Calculated properties

We ran r2SCAN on Al6Mg5O14 (P-1) and found that its crystallographic density D_x is 3.59 g/cm³, its formation energy ΔE_cp relative to the most competing phases is 35 meV/atom and its cohesion energy is 5.97 eV atom⁻¹.
When NaCl-type BiDy is calculated with r2SCAN, the crystallographic density D_x is 9.87 g/cm³, the formation energy ΔE_cp relative to the most competing phases is -284 meV/atom and the DOS(E_F) is 0.11 per eV per atom.
When AuBaF (P4/nmm) is calculated with r2SCAN, the crystallographic density D_x is 7.99 g/cm³, the formation energy ΔE_cp relative to the most competing phases is 107 meV/atom and the cohesion energy is 4.51 eV atom⁻¹.
We ran r2SCAN+rVV10 on In2Te3Se2 (Cm) and found that its crystallographic density D_x is 5.78 g/cm³, its formation energy ΔE_cp relative to the most competing phases is 35 meV/atom and its cohesion energy is 2.99 eV atom⁻¹.
We ran r2SCAN on AlInNb6 (Pm-3) and found that its crystallographic density D_x is 8.04 g/cm³, its formation energy ΔE_cp relative to the most competing phases is 36 meV/atom, its cohesion energy is 5.71 eV atom⁻¹ and its DOS(E_F) is 1.37 per eV per atom.
When BeB2S4 (I-4) is calculated with r2SCAN, the crystallographic density D_x is 2.66 g/cm³, the formation energy ΔE_cp relative to the most competing phases is 35 meV/atom and the cohesion energy is 4.67 eV atom⁻¹.
When La4RuCI2 (P-3m1) is calculated with r2SCAN, the crystallographic density D_x is 6.47 g/cm³, the cohesion energy is 4.91 eV atom⁻¹ and the DOS(E_F) is 0.477 per eV per atom.
We ran r2SCAN on Cu6RbAs2 (I4/mmm) and found that its crystallographic density D_x is 6.59 g/cm³, its formation energy ΔE_cp relative to the most competing phases is 65 meV/atom, its cohesion energy is 3.42 eV atom⁻¹ and its DOS(E_F) is 0.36 per eV per atom.
We ran r2SCAN+rVV10 on Lu2SnO (P4/nmm) and found that its crystallographic density D_x is 9.93 g/cm³, its formation energy ΔE_cp relative to the most competing phases is 49 meV/atom, its cohesion energy is 5.91 eV atom⁻¹ and its DOS(E_F) is 0.12 per eV per atom.
Measurements on InSmS3 (orthorhombic, Pbam) find a density of 5.08 g/cm³ (directly measured density). When InSmS3 (Pnma) is calculated with HSE06+D3, the crystallographic density D_x is 5.70 g/cm³.
We ran r2SCAN on HfZrB4 (P6/mmm) and found that its crystallographic density D_x is 8.59 g/cm³, its formation energy ΔE_cp relative to the most competing phases is -1 meV/atom, its cohesion energy is 7.20 eV atom⁻¹ and its DOS(E_F) is 0.09 per eV per atom.
When NiHf3Ge3 (C2/m) is calculated with r2SCAN, the crystallographic density D_x is 11.43 g/cm³, the formation energy ΔE_cp relative to the most competing phases is 17 meV/atom, the cohesion energy is 5.78 eV atom⁻¹ and the DOS(E_F) is 0.42 per eV per atom.
Experiment gives AlAsO4 (trigonal, P3121) a density of 3.36 g/cm³ (293 K, X-ray density). We ran r2SCAN on AlAsO4 (P2/c) and found that its crystallographic density D_x is 5.22 g/cm³, its formation energy ΔE_cp relative to the most competing phases is 34 meV/atom and its cohesion energy is 5.11 eV atom⁻¹.
We ran r2SCAN on SrCa2Co3N3 (Cmmm) and found that its crystallographic density D_x is 4.51 g/cm³, its formation energy ΔE_cp relative to the most competing phases is 29 meV/atom and its cohesion energy is 4.48 eV atom⁻¹.
We ran r2SCAN+rVV10 on Cd3MgTe4 (P-43m) and found that its crystallographic density D_x is 5.27 g/cm³, its formation energy ΔE_cp relative to the most competing phases is 2 meV/atom and its cohesion energy is 2.61 eV atom⁻¹.
We ran r2SCAN on Cu4Ge11Te13 (Cm) and found that its crystallographic density D_x is 6.17 g/cm³, its formation energy ΔE_cp relative to the most competing phases is 82 meV/atom and its cohesion energy is 3.14 eV atom⁻¹.
We ran r2SCAN on Ni2NdSb2 (I4/mmm) and found that its crystallographic density D_x is 8.37 g/cm³, its formation energy ΔE_cp relative to the most competing phases is 43 meV/atom and its DOS(E_F) is 0.35 per eV per atom.
We ran r2SCAN+rVV10 on Bi4Na3O4Cl7 (I4/mmm) and found that its crystallographic density D_x is 5.61 g/cm³, its formation energy ΔE_cp relative to the most competing phases is 23 meV/atom and its cohesion energy is 3.59 eV atom⁻¹.
When Sm4Si2O7Te3 (I41/amd) is calculated with r2SCANh, the crystallographic density D_x is 6.84 g/cm³ and the formation energy ΔE_cp relative to the most competing phases is 57 meV/atom.
When Hg4As6O11 (C2/c) is calculated with r2SCAN+rVV10, the crystallographic density D_x is 6.18 g/cm³, the formation energy ΔE_cp relative to the most competing phases is 61 meV/atom and the cohesion energy is 3.52 eV atom⁻¹.
We ran r2SCAN+U on Rh2Cr3O12 (Pbcn) and found that its crystallographic density D_x is 4.49 g/cm³ and its formation energy ΔE_cp relative to the most competing phases is 45 meV/atom.
When HfTiO4 (Pbcn) is measured, the density is 7.21 g/cm³. When HfTiO4 (P21) is calculated with r2SCAN, the crystallographic density D_x is 7.59 g/cm³, the formation energy ΔE_cp relative to the most competing phases is 49 meV/atom and the cohesion energy is 7.25 eV atom⁻¹.
When Si7P9H3 (P3) is calculated with r2SCAN, the crystallographic density D_x is 1.83 g/cm³, the formation energy ΔE_cp relative to the most competing phases is 139 meV/atom and the cohesion energy is 3.70 eV atom⁻¹.
We ran r2SCAN on Ti3Si2N6 (P-3m1) and found that its crystallographic density D_x is 4.15 g/cm³, its formation energy ΔE_cp relative to the most competing phases is 76 meV/atom, its cohesion energy is 6.29 eV atom⁻¹ and its DOS(E_F) is 0.21 per eV per atom.